1. Ru_4 cluster on a 1T-PtSe2 monolayer, lowest form found, unreacted with the surface: r2SCAN+rVV10 (remark: this method missed its lab check; rests on an intact structure that is metastable against reacting with the surface) binding energy per atom against isolated adatoms (positive if bound) 0.80 eV, energy to detach one atom as an isolated adatom 1.61 eV, energy per atom relative to the bulk metal 2.85 eV, binding energy per atom against free atoms (positive if bound) 3.82 eV, energy to split into adsorbed clusters of 2 and 2 atoms 2.95 eV
2. Cu ad-cluster of 6 atoms on Ag(111), lowest form found, unreacted with the surface: DFT (PBEsol) (remark: the same calculation in r2SCAN+rVV10 missed its lab check) binding energy per atom against isolated adatoms (positive if bound) 0.49 eV, energy to detach one atom as an isolated adatom 0.68 eV, energy per atom relative to the bulk metal 0.84 eV, binding energy per atom against free atoms (positive if bound) 3.24 eV, energy to split into adsorbed clusters of 4 and 2 atoms 1.09 eV, energy to split into adsorbed clusters of 3 and 3 atoms 1.22 eV
3. Ag_6 on θ-TaN(0001) terminated by 1 ML NH at the next N sites, lowest form found, unreacted with the surface: r2SCAN+rVV10 (remark: this method missed its lab check; a larger cell may hold a lower, longer shape; the program warned about an electronic state; the slab's magnetism may be an artefact; an idealized termination) binding energy per atom against isolated adatoms (positive if bound) 1.33 eV, energy to detach one atom as an isolated adatom 1.73 eV, energy per atom relative to the bulk metal 1.31 eV, binding energy per atom against free atoms (positive if bound) 1.86 eV, energy to split into adsorbed clusters of 4 and 2 atoms 1.83 eV, energy to split into adsorbed clusters of 3 and 3 atoms 1.59 eV
4. Pt_4 on monolayer h-BN, lowest form found, unreacted with the surface: r2SCAN+rVV10 (remark: this method missed its lab check; a much lower form may have been missed) binding energy per atom against isolated adatoms (positive if bound) 1.73 eV, energy to detach one atom as an isolated adatom 2.63 eV, energy per atom relative to the bulk metal 2.67 eV, binding energy per atom against free atoms (positive if bound) 3.44 eV, energy to split into adsorbed clusters of 2 and 2 atoms 3.71 eV
5. a 5-atom Bi cluster on bare tetragonal W2N(001), of the β-Mo2N type, lowest form found, unreacted with the surface: r2SCAN+rVV10 (remark: this method missed its lab check; a much lower form may have been missed; the slab's magnetism may be an artefact; the surface is metastable, as it has a lower form) binding energy per atom against isolated adatoms (positive if bound) -0.51 eV, binding energy per atom against free atoms (positive if bound) 4.07 eV
6. 2-atom Rh cluster on bare bixbyite In2O3(111), lowest form found, including any reaction with the surface: HSE06+D3(BJ)//r2SCAN+rVV10 (remark: the same calculation in r2SCAN+rVV10 missed its lab check; it reacts with the surface, and a lower structure may well be missing) binding energy per atom against isolated adatoms (positive if bound) 0.54 eV, binding energy per atom against free atoms (positive if bound) 2.96 eV
7. W_2 on TiN(111) whose next N layer is fully replaced by O, lowest form found, unreacted with the surface: DFT (PBEsol) (remark: the same calculation in r2SCAN+rVV10 missed its lab check; rests on an intact structure that is metastable against reacting with the surface; an idealized termination) binding energy per atom against isolated adatoms (positive if bound) -0.24 eV, energy to detach one atom as an isolated adatom -0.47 eV, energy per atom relative to the bulk metal 4.34 eV, binding energy per atom against free atoms (positive if bound) 4.81 eV
8. Ir_6/TiC(100) (clean surface), lowest form found, unreacted with the surface: r2SCAN+rVV10 (remark: this method missed its lab check; a larger cell may hold a lower, longer shape) binding energy per atom against isolated adatoms (positive if bound) 1.20 eV, energy per atom relative to the bulk metal 1.31 eV, binding energy per atom against free atoms (positive if bound) 6.27 eV, energy to split into adsorbed clusters of 4 and 2 atoms 2.36 eV, energy to split into adsorbed clusters of 3 and 3 atoms 1.93 eV
9. 3-atom Ru nanocluster on the (0001) face of 4H-SiC, with one hydrogen atom bound to each outermost silicon atom, lowest form found, including any reaction with the surface: DFT (PBEsol) (remark: the same calculation in r2SCAN+rVV10 missed its lab check; it reacts with the surface, and a lower structure may well be missing) binding energy per atom against isolated adatoms (positive if bound) 1.37 eV, energy per atom relative to the bulk metal 2.21 eV, binding energy per atom against free atoms (positive if bound) 5.56 eV
10. supported Mo_3 cluster on a single layer of MoTe2, lowest form found, unreacted with the surface: r2SCAN+rVV10 (remark: this method missed its lab check; an atom lies within the surface; includes the cost of raising sunken adatoms to the surface; the flat form isn't level) binding energy per atom against isolated adatoms (positive if bound) -0.85 eV
11. Ni_4/β-Mo2N(001) (bare surface), lowest form found, unreacted with the surface: RPBE (remark: the same calculation in r2SCAN+rVV10 missed its lab check) binding energy per atom against isolated adatoms (positive if bound) 0.14 eV, energy per atom relative to the bulk metal 0.47 eV, binding energy per atom against free atoms (positive if bound) 3.66 eV, energy to split into adsorbed clusters of 2 and 2 atoms 1.14 eV
12. Pt ad-cluster of 3 atoms on Cu(111), lowest form found, unreacted with the surface: RPBE (remark: the same calculation in r2SCAN+rVV10 missed its lab check) binding energy per atom against isolated adatoms (positive if bound) 0.35 eV, energy to detach one atom as an isolated adatom 0.70 eV, energy per atom relative to the bulk metal 0.65 eV, binding energy per atom against free atoms (positive if bound) 4.18 eV
13. cluster of 2 Co atoms on Si(111) with each top Si atom bonded to one CH3, lowest form found, unreacted with the surface: DFT (PBEsol) (remark: the same calculation in r2SCAN+rVV10 missed its lab check; an atom lies within the surface; may include a change of the surface itself; a much lower form may have been missed; the flat form isn't level) binding energy per atom against isolated adatoms (positive if bound) 0.28 eV, energy to detach one atom as an isolated adatom 0.56 eV
14. a 5-atom Cu cluster on Mo(110), with half a layer of O in threefold hollows (2×1), lowest form found, unreacted with the surface: r2SCAN+rVV10 (remark: this method missed its lab check; a larger cell may hold a lower, longer shape) binding energy per atom against isolated adatoms (positive if bound) 0.32 eV, energy to detach one atom as an isolated adatom 0.37 eV, energy per atom relative to the bulk metal 0.81 eV, binding energy per atom against free atoms (positive if bound) 3.32 eV
15. 4-atom Al cluster on hydroxylated α-Al2O3(0001), with 15.3 bridging OH per nm², lowest form found, unreacted with the surface: HSE06+D3(BJ)//r2SCAN+rVV10 (remark: the same calculation in r2SCAN+rVV10 missed its lab check; may include a change of the surface itself) binding energy per atom against isolated adatoms (positive if bound) 0.83 eV, binding energy per atom against free atoms (positive if bound) 2.27 eV, energy to split into adsorbed clusters of 2 and 2 atoms 2.50 eV
16. Ni2 cluster on defective freestanding 1L-MoS2, with 1 of every 16 top-face S atoms missing, lowest form found, unreacted with the surface: HSE06+D3(BJ)//r2SCAN+rVV10 (remark: the same calculation in r2SCAN+rVV10 missed its lab check; each separated part has a vacancy of its own) binding energy per atom against isolated adatoms (positive if bound) -0.84 eV, energy to detach one atom as an isolated adatom -1.68 eV